With HSE06 hybrid DFT, we obtain for interstitial H in amorphous In-Ga-Sn oxide (In:Ga:Sn = 4:1:1) (Fermi level at the conduction band minimum, against ½H2) (remark: a learned potential made the glass; the activation energy is too high, to judge by measurements on In-Ga-Zn oxides) a σ over samples of min E_f + E_m (long-range), charge +1 of 0.07 eV.
Calculations on H_i defect in amorphous In-Ga oxide, cation ratio In:Ga = 1:5 (Fermi level at the conduction band minimum, against ½H2) with HISS (remark: a learned potential made the glass; the activation energy is too high, to judge by measurements) yield a σ over samples of min E_f + E_m (long-range), charge +1 of 0.13 eV.
With HSE06 (relaxed in HSE06), we obtain for H interstitial in low-density amorphous InGaZnO4 (4.75 g/cm³) (Fermi level at the conduction band minimum, against ½H2) (remark: a learned potential made the glass; the activation energy is too high, to judge by measurements) a σ over samples of min E_f + E_m (long-range), charge +1 of 0.16 eV.